First-principles data

compound; space group; system; functional; remark; result
4-atom Mg cluster on the Co(0001) surface; -; most favorable lying-down configuration; RPBE; -; "min. d(Mg–Mg), intracluster 3.11 Å; shortest distance to a surface Co atom 2.53 Å; total Bader charge of the cluster 3.47 e; total Hirshfeld spin moment of the cluster 0.0 Bohr magnetons; E_adh, frozen free-cluster reference (positive = bound) 5.91 eV"
amorphous InGaZnO4 (cooled at 270 K/ps); -; "O vacancy holding one H (charge 0; as H on metal; the missing O was bonded to 1 In and 2 Ga; nearest metals Ga at 1.7 Å, Ga at 1.7 Å, Zn at 2.9 Å, In at 3.4 Å and Zn at 3.5 Å)"; HSE06; "not checked against measurements; a learned potential made the glass"; energy with respect to the mean of the two adjacent charge states (positive means this state is never stable) 0.60 eV
wurtzite GaN; P63mc; Al on Ga's site next to interstitial N, charge +2, C1 symmetry, local vibrational mode: the 7th highest of 8, in a phonon gap; r²SCAN; -; "fraction of the mode's kinetic energy on one N atom 1.86 Å from the defect Al atom 0.03; vibration angle of the defect's Al atom with respect to the c-axis 85 deg"
α-aluminum oxide; -; magnesium at the aluminum position adjacent to carbon at the aluminum position (Mg_Al–C_Al), charge +2, spin 1, about C1 symmetry, nucleus: O with 3 Al at 1.79 to 1.87 Å, 2.55 Å from the atom with the most spin; PBEsol on HSE06 geometries; -; "isotropic ¹⁷O hyperfine constant A_iso -7.33 MHz; anisotropic part b of the ¹⁷O hyperfine interaction (A∥ = a_iso + 2b) -8.31 MHz; quadrupolar coupling constant χ of oxygen-17 2.72 MHz; ∫(ρ↑ − ρ↓) dV over the atom's Voronoi cell 0.140 electrons"
β-Si3N4; P63/m; P on Si's site next to P on Si's site, net spin 1 μB at charge -1 and 0 μB at charge -2; HISS; "it has rearranged away from the named sites; one charge is never the lowest (negative U); such barriers missed their lab check, and real ones can be far lower"; "classical e⁻ capture barrier (CCD curve crossing, q_initial = -1) 0.05 eV; electron capture barrier from Marcus theory (initial charge state -1) 0.02 eV; nonradiative hole capture barrier in the Marcus approximation, charge state -2 before capture 2.20 eV"
decomposition of Si2H6* to SiH3SiH2* + H* over silicon-terminated tetragonal MoSi2(112) with preadsorbed oxygen (7.3 atoms/nm²); -; 1.24 nm² of surface per periodic cell; rev-vdW-DF2; "not checked against measurements; the surface itself rearranges; the layer rearranges into a lower form than its reference; may include a further rebuilding of the surface"; surface reaction energy ΔE, each adsorbate in its own cell -0.36 eV
SrTiO3-based perovskite alloy with 1 Ca on the Sr sublattice and 1 Hf on the Ti sublattice per 8 formula units; -; one quasirandom arrangement, vanishing stress tensor, sp. gr. P1, pseudocubic directions labeled so that a ≤ b ≤ c; LDA; "not checked against measurements; the perovskite cell's tilts and polarity may come from its cation order; the cell is polar, so this may be a frozen ferroelectric's response; omits the quantum motion that keeps real SrTiO3 non-polar; includes local shifts around the defects"; polarization P from ionic displacements and formal charges 11.5 μC cm⁻²
(110) CuCl; -; ligand transfer Cl* + Zn(C2H5)2 → C2H5* + ZnCl(C2H5), which hands C2H5 to a top Cu atom (originally bonded to 3 Cl), simulation cell with a 1.60 nm² cross-section parallel to the surface; RPBE//r2SCAN+rVV10; "r2SCAN+rVV10 missed its lab check on barriers; the saddle may be that of another motion; the whole slab distorted, so it may not be the real surface"; "activation energy Ea, referenced to the adsorbed state 0.58 eV; transition state energy with respect to the separated reactants 1.10 eV; activation energy of the reverse reaction, measured from the adsorbed products -0.01 eV"
a-In–Ga–Zn–O with cation ratio In:Ga:Zn = 1:3:6; -; "O atom (neighbours Zn at 1.87 Å (which has 4 O), Zn at 1.97 Å (4 O), Zn at 2.03 Å (4 O), In at 2.23 Å (5 O); 3.72 Å from the defect) at an O vacancy (charge +2; the missing O was bonded to 1 In and 3 Zn; nearest metals Zn at 2.0 Å, Zn at 2.0 Å, In at 2.4 Å, Zn at 2.5 Å and Zn at 2.9 Å)"; r²SCAN; "such values missed their lab check; a learned potential made the glass"; "¹⁷O quadrupole coupling C_Q (eQV_zz/h) 2.24 MHz; asymmetry ηQ of the quadrupole coupling tensor 0.81"
β-gallium(III) oxide; -; vacancy on the oxygen sublattice adjacent to beryllium at the gallium position (V_O–Be_Ga), ground-state configuration in each charge state; HSE06; not checked against measurements; "hydrostatic strain-induced shift in formation energy for charge state q = -1 at ΔV/V = -1.5%, with EF at the valence band maximum -47 meV; hydrostatic strain-induced shift in formation energy for charge state q = -1 at ΔV/V = +1.5%, with EF at the valence band maximum 32 meV; formation enthalpy change of the defect in charge state -1 with -2% equibiaxial strain in the (001) plane, Fermi energy at the valence-band edge -184 meV; formation enthalpy change of the defect in charge state -1 with +2% equibiaxial strain in the (001) plane, Fermi energy at the valence-band edge 35 meV; formation energy change ΔE_form at the VBM for defect charge -1 (uniaxial stress ∥ [100], -1% strain) 72 meV; formation energy change ΔE_form at the VBM for defect charge -1 (uniaxial stress ∥ [100], +1% strain) -76 meV"
the reaction SiH3Cl* → SiH2Cl* + H* on Si-terminated Mo3Si(110) precovered with 8.9 Cl per nm²; -; 1.35 nm² cell; optB88-vdW//rev-vdW-DF2; not checked against measurements; surface reaction energy ΔE, each adsorbate in its own cell 0.88 eV
H3O⁺-promoted hydrolysis of the Si–F bond of Si(OH)3-F in aqueous acid; -; 1 extra explicit H2O, 1 M etchant, associative mechanism; DLPNO-CCSD(T)/CBS//B3LYP-D4 plus ωB97M-V/SMD solvation; "this method missed its lab check; with so few waters the separated reactants lie too high, so the etchant seems too reactive"; "G_rel of the reactant complex (RC) at 25 °C, with the infinitely separated reactants set to zero 27.1 kJ/mol; Gibbs free energy change at 25 °C from the separated reactants to transition state 1 (Si-O bond-forming step) 62.7 kJ/mol; relative Gibbs energy of the intermediate adduct (25 °C, separated reactants taken as zero) 59.7 kJ/mol; Gibbs free energy of TS2 (Si–F bond cleavage with H transfer) relative to the separated reactants at 25 °C 117.7 kJ/mol; product-complex free energy at 25 °C, referenced to the free reactants 72.5 kJ/mol"
interstitial silicon just below the aluminum-terminated (110) surface of Al3Ti; -; 1.4 × 10¹⁴ Si atoms/cm², most stable position in the 2.15–5 Å depth range; r2SCAN+rVV10 on rescaled rev-vdW-DF2 geometries; "the same calculation in rev-vdW-DF2 missed its lab check on pure metals; metastable, as a structure with a displaced host atom lies over 1 eV lower"; absorption energy (Si taken from solid Si, negative if exothermic) 1.41 eV
4H-SiC (space group P6₃mc) in which Pb replaces 6.25% of the C atoms (3.0×10²¹ cm⁻³); -; ordered neutral h-site dopants, 4 Si neighbors, undoped-host lattice (r2SCAN), site sym. 3m, w/o SOC; LAK on r2SCAN geometries; "not checked against measurements; the structure may be peculiar to so small a cell; another form is close in energy, and other methods may prefer it; the doped cell is a semimetal; the conduction band edge is ill-defined"; "shift on doping of the fourth-lowest level into which the conduction band edge splits 0.530 eV; share of the conduction band edge spectral weight carried by its fourth-lowest sublevel 30 %"
SiH2Cl2 adsorbed on bare RuO2(110); -; coverage 0.85 per nm², intact; rev-vdW-DF2; at best metastable, as a reacted form is lower in r2SCAN+rVV10; d_min(Cl_ads-Ru_surf) 2.58 Å
amorphous Ga-Zn oxide (Ga:Zn = 1:1); -; "O atom (bonded to 2 Ga and 1 Zn; 3.60 Å from the defect) at an O vacancy with one H 3.9 Å away (charge -1; as H on metal; the missing O was bonded to 3 Ga; the metals nearest to the vacant site are Ga at 1.3 Å, Ga at 1.5 Å, Zn at 1.8 Å, Zn at 3.2 Å and Zn at 3.3 Å)"; r²SCAN; "not checked against measurements; a learned potential made the glass; metals trap two of the electrons; without the cell's charged background, about 0.2 eV higher per unit of positive charge; with the core hole its sign may differ"; "initial-state oxygen 1s core-electron binding energy minus its mean value in the film without defects -0.11 eV; O 1s binding energy shift in the initial-state approximation, relative to the same atom without the defect -0.08 eV"
initially bare Cu(111), then modified (added Cl: 18.2 per nm²); -; recoil ejection of Cl from the surface, kick along the outward normal to the Cl atom, which has 2 Cl-Cu bonds to the surface and is outermost, 0.66 nm² cell at 0 K; r2SCAN molecular dynamics; "this method missed its lab check on differences between elements' cohesive energies; may be off, as the trajectory didn't conserve energy well; from the kinematics of one elastic head-on hit from behind, so not a sputtering threshold"; "minimum He ion energy needed to transfer the threshold recoil energy 11.7 eV; minimum Ne ion energy needed to transfer the threshold recoil energy 4.61 eV; minimum Ar ion energy needed to transfer the threshold recoil energy 4.27 eV; minimum Kr ion energy needed to transfer the threshold recoil energy 5.10 eV; minimum Xe ion energy needed to transfer the threshold recoil energy 6.36 eV; threshold incident electron energy Eth for knock-on ejection 64.7 keV"
antipolar Pbca ZrO2 co-doped with 6.25% La and 6.25% Sc on the cation sublattice and charge-compensated by 3.12% vacancies on the O sublattice; -; cell and ions relaxed to zero stress, single Zr28La2Sc2O62 SQS cell; GGA-PBEsol; "not checked against measurements; a more distorted form of the stress-free polar phase is lower"; relative energy (polar Pca2_1 phase = 0) -2.7 meV per formula unit
V_Pt on the Si-terminated I4/mmm Pt2Si(110) surface; -; most stable bulk-truncated termination; RPBE + transition-state theory with r2SCAN vibrations; "the same calculation in r2SCAN missed its lab check on pure metals' adatoms; may not be converged with the cell's size"; "log10 of the defect diffusion coefficient in cm²/s at 300 °C perpendicular to [-110] -11.5; log₁₀ δD (surface mass transport, cm³/s, 100 °C, across [-110], stoichiometric) -30.8; log₁₀ δD (surface mass transport, cm³/s, 300 °C, across [-110], stoichiometric) -23.6; log₁₀ δD (surface mass transport, cm³/s, 400 °C, across [-110], stoichiometric) -21.6"
4H-SiC; P63mc; vanadium (V, which isn't a vacancy) on Si's site, 4H polytype, charge -1, spin 1, on the quasi-cubic site of Si, about C3v symmetry, nucleus: V with 4 C at 2.02 to 2.06 Å, part of the defect and with the most spin; PBEsol on HSE06 geometries; -; ∫(ρ↑ − ρ↓) dV over the atom's Voronoi cell 1.700 electrons
bare monoclinic ZrO2(-111); -; "O atom (in C2F3O2; bonded to C, and to Zr of the surface; one of 2 alike) of reacted CF3COOH (split into C2F3O2 (on Zr) and H (on O)), coverage 0.75 per nm²"; PBEsol ΔSCF on r2SCAN+rVV10 geometries; "not checked against measurements; other products may be lower"; ΔBE(O 1s) vs. O bonded to C in CF3COOH(g) -2.04 eV
vacancy-compensated Y-doped Pca2₁ HfO2, Y on 6.25% of cation sites and vacancies on 1.56% of O sites; -; (001) layer under equibiaxial strain of 0%, one Hf30Y2O63 special quasi-random cell, domain-wall-free switching through Pbcm with oxygen displaced across the cation layers; r²SCAN; not checked against measurements; "ferroelectric switching barrier 178.1 meV per formula unit; energy of the polarization-reversed state with respect to the starting state, for a fixed dopant arrangement 3.2 meV per formula unit; Psp (half the switching charge along c) 68.6 μC cm⁻²"
aqueous conversion of [Ba(NO3)(H2O)8]⁺ (capped square antiprismatic, singlet, ligand bound by 1 O) to [Ba(NO3)(H2O)6]⁺ (dodecahedral, singlet, ligand bound by 2 O); -; "balanced by liquid water; ligand, in any protonation state: nitrate"; r2SCAN-D4/SMD//B3LYP-D4 with no outer waters; not checked against measurements; Gibbs energy change under standard-state conditions at 25 °C -5.8 kJ/mol
amorphous In-Ga-O with In:Ga = 1:1; -; O atom (bonded to 2 In and 2 Ga at 1.94 to 2.21 Å) (the higher in coupling of 2 such), defect-free quenched configuration #8; HSE06 on r2SCAN geometries; "such values missed their lab check; a learned potential made the glass"; ¹⁷O quadrupole coupling C_Q (eQV_zz/h) 2.98 MHz